Simulation summary

According to rev-vdW-DF2 on r²SCAN+rVV10 geometries, one Kr atom in amorphous Si3N4 network (remark: not checked against measurements; a learned potential made the glass; in some cells a lower path may be missing) has a 5-cell median of the bottleneck energy on the easiest permeation path through the glass, relative to the permeant in vacuum of 8.66 eV and an overall diffusion barrier along the optimal minimum-energy path (MEP) through the glass, referenced to the lowest-energy site (5-cell median) of 6.83 eV. At the r²SCAN ΔSCF on r²SCAN+rVV10 geometries level, a Br atom (no bond to the surface; accepting 5 H bonds from O) of reacted HBr (split into Br (with no bond to the surface) and H (on O)) on OH-terminated amorphous HfO2 (6.7 OH nm⁻²) (adsorbate coverage of 0.84 per nm²) (remark: not checked against measurements; one small patch, and a learned potential made the glass; other products may be lower) shows a Br 3d5/2 core-electron binding energy shift (ΔCEBE) relative to Br bound to H in an isolated HBr molecule of -4.77 eV, a Br 3d5/2 CLS in the initial-state approximation, relative to Br bonded to H in isolated HBr molecules of -2.61 eV and a final-state term of ΔBE(Br 3d5/2) vs. gas-phase HBr (reference Br bonded to H) of -2.16 eV. According to ωB97X-D3(BJ), gaseous Ru(acac)(CO)2 (name: (acetylacetonato)dicarbonylruthenium) has a vibrational zero-point energy of 3.571 eV. According to LAK on r²SCAN geometries, an O vacancy holding one H (charge 0; as H on metal; the missing O was bonded to 1 In, 1 Ga and 2 Zn; nearest metals Ga at 1.6 Å, Zn at 1.9 Å, In at 2.6 Å, Zn at 2.6 Å and Zn at 3.6 Å) in non-crystalline In–Ga–Zn oxide with [In]:[Ga]:[Zn] = 1:3:2 (remark: not checked against measurements; a learned potential made the glass; it may ionize in a larger cell; this form is never the stable one in HSE06) has a standard deviation of the full EPR spectrum due to In, Ga and H hyperfine splittings of 186.2 mT, a standard deviation of the full EPR spectrum due to In, Ga and H hyperfine splittings excluding the largest-contributing nucleus of 4.9 mT and a spin-density participation ratio normalised to a cell of about 170 atoms of 0.043. According to r²SCAN+rVV10, a TiN(001)/P4mm-KNbO3(001)/TiN(001) capacitor under short-circuit boundary conditions (17 cation planes thick, ending in KO, rock-salt TiN strained to fit the film, abrupt single-domain model, polarity named as it started, at the interface that the polarization points toward) (remark: not checked against measurements; the electrode is strained by up to 6.0%; the film lost most of its polarization as it relaxed) has a density of atomic contacts across the interface between film-side O and electrode-side Ti of 6.3 per nm², a minimum d(O–Ti) across the interface (film O, electrode Ti) of 1.76 angstrom, a mean interfacial bond length between film O and electrode Ti of 1.76 angstrom, a density of atomic contacts across the interface between film-side K and electrode-side Ti of 31.7 per nm², a minimum d(K–Ti) across the interface (film K, electrode Ti) of 3.03 angstrom and a mean interfacial bond length between film K and electrode Ti of 3.43 angstrom. At the r2SCAN level, an O atom (bonded to 1 In, 1 Ga and 1 Zn; 3.03 Å from the defect) at an O vacancy (charge 0; the missing O was bonded to 2 In, 1 Ga and 1 Zn; nearest metals In at 2.1 Å, Zn at 2.2 Å, In at 2.3 Å, Ga at 2.4 Å and Zn at 3.3 Å) in amorphous form of InGaZnO4 (remark: such values missed their lab check; a learned potential made the glass) shows a nuclear quadrupole coupling constant C_Q of ¹⁷O of 4.47 MHz and an EFG tensor asymmetry of 0.33. At the r2SCAN level, H solute at the Σ9(114)[1-10] STGB in bcc W (areal solute density 1/0.85 nm⁻²) (remark: only its sign was checked against measurements) shows a change in Griffith work of interfacial separation per solute atom (Rice-Wang, negative if embrittling), solute at the energetically preferred site on either fracture surface of -0.91 eV and a change in work of separation per unit area (solute at its most stable site on either fracture surface) of -0.17 J/m2. At the optB88-vdW//rev-vdW-DF2 level, bond scission in CNH* yielding CN* + H* on hexagonal MoSi2(10-11) terminated by Si atoms (remark: not checked against measurements; the surface itself rearranges) shows a reaction energy for separately adsorbed reactants and products of -0.11 eV. At the PBEsol ΔSCF on r²SCAN+rVV10 geometries level, an N atom (bonded to 3 H, and to Si of the surface) of intact adsorbed NH3 on pristine NiSi(010) in the Pnma setting with b as the smallest lattice parameter (adsorbate coverage of 0.89 per nm²) (remark: not checked against measurements; the thin slab distorts; the surface is metastable, as it has a lower form) shows a ΔBE(N 1s) vs. N bonded to 3 H in gas-phase NH3, after adding the work function Φ of the adsorbate-free surface of 0.30 eV. According to rev-vdW-DF2, OH adsorbed on Mo(110) already carrying 5.3 Cl adatoms per square nanometre (slab area 1.12 × 10⁻¹⁴ cm² per cell) has a minimum adsorbate–surface O–Mo distance of 2.12 angstrom and an oxygen–hydrogen bond length in the adsorbate of 0.98 angstrom. According to r²SCAN+rVV10, a single Ag adatom on freestanding graphene with a divacancy passivated by 4 H atoms, one per edge atom (remark: not checked against measurements) has a penetration barrier through the sheet from the landing site of 2.32 eV. At the ωB97M-V//ωB97X-D3(BJ) level, the gas-phase reaction e + W(CO)(PH3) → PH3⁺ + W(CO) + 2e (remark: not checked against measurements; a ground state's spin is unsure) shows a thermodynamic threshold energy at 0 K of 11.18 eV. According to rev-vdW-DF2//r²SCAN+rVV10, the reaction Ru(dmbd)(CO)3 → Ru(dmbd)(CO)2* + CO* (Ru(dmbd)(CO)3 = tricarbonyl(2,3-dimethylbutadiene)ruthenium) at a full inhibitor layer of acetic acid (bound by AcOH → C2H3O2* + ½ H2; 7.6 per nm²), less one molecule per cell, on clean Ru(0001) surface (1.57 nm² of surface per supercell) (remark: not checked against measurements; a spectator ligand has slipped on or left its metal; the inhibitors move aside, over an unknown barrier) has a reaction energy to the adsorbed products, relative to the separated reactants of 1.34 eV. According to r²SCAN-D4//ωB97X-D3(BJ), gaseous B(NCO)3 (name: tris(isocyanato)borane) (remark: not checked against measurements) has an adiabatic ionization energy of 10.43 eV, an EA_ad of 0.76 eV and a vertical detachment energy (VDE) of the anion of 1.55 eV. At the r²SCAN+rVV10 level, a C atom (bonded to 3 H and C; the 2nd highest in binding energy of 3 such) of gaseous di-sec-butylamine (HNsBu2) (isolated molecule) shows a d_C-H of 1.09 angstrom and a d_C-C of 1.52 angstrom. According to HSE06 on r²SCAN+rVV10 geometries, planar-constrained hexagonal h-Al0.67Sc0.33N with 2.08% of the cations replaced by In (zero external stress, random alloy modelled by one Al31Sc16InN48 SQS) (remark: this method missed its lab check) has a calculated bandgap (counting any defect levels) of 2.81 eV. At the PBEsol level, planar-constrained hexagonal h-AlN with 33.3% of the cations replaced by Nd (zero external stress, random alloy modelled by one Al32Nd16N48 SQS) (remark: not checked against measurements) shows a cell parameter a of 3.575 angstrom and a cell parameter c of 4.737 angstrom. According to r²SCAN+rVV10 + spin-orbit coupling, an adatom of Zr on free-standing monolayer 1T-ZrS2 (remark: such values missed their lab check) has an acceptor level (0/1-) above Ev of 1.37 eV, an acceptor level (0/1-) below Ec of 0.13 eV, a CTL (0/-1) w.r.t. vacuum of -5.39 eV, a double acceptor level (1-/2-) above Ev of 1.70 eV, a double acceptor level (1-/2-) below Ec of -0.21 eV and a CTL (-1/-2) w.r.t. vacuum of -5.05 eV. According to HISS, interstitial H near the interface of HfO2/SiO2 on Si(001) (0.2 Å into the amorphous SiO2 from interface 1, the upper (001) face of Si against SiO2, bonded to 2 Si at charge +1, bonded to 1 Si at charge -1) (remark: one site in one model; shallow levels aren't counted; its depth differs with its charge) has a stable charge state q for EF = EV (Si) of 1 e and a stable charge state with the Fermi level at the conduction band minimum of Si of -1 e. At the rev-vdW-DF2 level, Cl on S's site in free-standing monolayer WS2 (2H) under 2% biaxial compression (remark: such values missed their lab check) shows a donor level (1+/0) above Ev of 1.19 eV, a donor level (1+/0) below Ec of 0.69 eV, a CTL (+1/0) w.r.t. vacuum of -4.66 eV, an acceptor level (0/1-) above Ev of 1.79 eV, an acceptor level (0/1-) below Ec of 0.09 eV and a CTL (0/-1) w.r.t. vacuum of -4.06 eV. According to ωB97X-D3(BJ), gaseous SiH2(NCMe)⁻ (doublet, in loosely held pieces, anion of: (acetonitrile)dihydridosilicon) has a smallest Si–H separation of 1.549 angstrom and a Si-N internuclear distance of 6.147 angstrom. At the r²SCAN ΔSCF on r²SCAN+rVV10 geometries level, a C atom (bonded to 3 H and Al; one of 2 alike) of intact adsorbed AlMe2Cl on 4H-SiC(0001) surface whose top silicon atoms each carry one chemisorbed OH (adsorbate coverage of 1.02 per nm²) (remark: not checked against measurements; an idealized termination) shows a ΔBE(C 1s) vs. C bonded to 3 H and Al in AlMe2Cl(g) of -2.34 eV, an initial-state part of the C 1s shift (relative to C bonded to 3 H and Al in gaseous AlMe2Cl) of -1.25 eV and a final-state (screening) part of the C 1s shift (relative to C bonded to 3 H and Al in gaseous AlMe2Cl) of -1.09 eV. According to HSE06 ΔSCF on r²SCAN geometries, the O atom (of those within 4 Å) whose 1s level changes most at an O vacancy (charge +2) in non-crystalline In–Ga–Zn oxide with [In]:[Ga]:[Zn] = 1:1:2 (remark: not checked against measurements; a learned potential made the glass; some sites aren't minima in HSE06; most sites include a lasting rearrangement of the glass) has a site-to-site variation (1σ) in the O 1s core-level shift across 19 sites of 0.57 eV. According to PBE0-D3(BJ)//ωB97X-D3(BJ), the HfCl3I···AlClI2 product complex formed by gas-phase ligand exchange between HfCl4 and AlI3 (multiplicity: singlet) (remark: not checked against measurements) has a H(298 K) − ΣH(free reactants, 298 K) of -83.4 kJ mol⁻¹.